Computed values

## BaScAuS3 in P21/m, monoclinic
DFT-HSE06 results
volume: 23 Å³ per atom